Within DFT (PBEsol), Ga3Al2N4Sb in R3m is found to have an atomic volume of 13.8 Å3/atom.

Pd2AuSn2 in C2/m, monoclinic was studied in r2SCAN meta-GGA, where its lattice parameter a equals 7.888 angstrom, its b equals 4.552 angstrom, its cell length c equals 5.507 angstrom, its volumetric mass density equals 10.87 g/cm^3, its nearest-neighbor distance averaged over all atoms equals 2.744 angstrom and its average distance d_avg from Au to the 6 nearest atoms equals 2.812 angstrom.

RuRh3Al4 in Pmmm, orthorhombic was studied in WC, where its E_form equals -1.00 eV per atom.

Within HSE06 hybrid DFT, La6IrO12 in R-3, rhombohedral is found to have an E_form of -2.96 eV per atom.

Within PET-OMAD-S+D3(BJ) (machine-learned potential), GaBP2 in P3m1 is found to have an atomic volume of 15.1 Å3/atom.

Within DFT (PBEsol), CsCuS in Cmcm, orthorhombic is found to have a total (electronic + ionic) dielectric constant of 8.2.

Within PBEsol+D3(BJ), I2Br in P1, triclinic (remark: doubtful: it relaxed to a cell whose proportions differ from the given one's by over 8%) is found to have an atomic volume of 35.8 Å3/atom.

Ba2ScO3Cl in P4/nmm, tetragonal was studied in DFT (PBEsol), where its hole effective mass (harmonic mean over directions) equals 2.407 m₀, its GH equals 38.86 GPa, its Hill-averaged Young's modulus equals 99.01 GPa, its second-order elastic constant C11 equals 141.8 GPa and its second-order elastic constant C12 equals 66.57 GPa.

Mo3In in Pm-3n, cubic was studied in PBEsol+DMFT, where its highest long-lived on-site d-electron moment in the paramagnetic (PM) phase equals 0.041 μ_B, its max. d-shell μ_inst equals 1.780 μ_B and its quasiparticle mass renormalization equals 1.122.

TlVBr6 in C2/m, monoclinic was studied in PBEsol+DMFT, where its highest long-lived on-site d-electron moment in the paramagnetic (PM) phase equals 0.134 μ_B and its max. d-shell μ_inst equals 1.683 μ_B.

Within HSE06 hybrid DFT, Hf4Sn2Bi3Sb3 in Fmm2, orthorhombic is found to have an average DOS within approximately ±0.4 eV of the Fermi level of 0.299 states/eV per atom and an energy of mixing ΔE_mix (reference states: Hf2SnSb3 and Hf2SnBi3, both in space group P-4m2) of 28.27 meV atom⁻¹.

Within DFT (PBEsol), LuAuO in P4/nmm, tetragonal is found to have an E_form of -2.23 eV per atom.

Hf2SnPbO8 in C2 was studied in r2SCAN meta-GGA, where its E_form equals -2.54 eV per atom.

Within rev-vdW-DF2, MoWO6 in P4/n, tetragonal (remark: doubtful: the cell and its end members may not have kept one structure) is found to have an energy of mixing ΔE_mix (reference states: WO3 and MoO3, both in space group P4/ncc) of 5.204 meV atom⁻¹.

Na2HgSiSSe3 in Cm, monoclinic was studied in r2SCAN meta-GGA (remark: doubtful), where its hole effective mass (harmonic mean over directions) equals 0.947 m₀.

In2AlP3 in P-3m1, trigonal (biaxial ε∥ = -2%, (0001) plane) was studied in WC, where its average DOS within approximately ±0.2 eV of the Fermi level equals 0.489 states/eV per atom.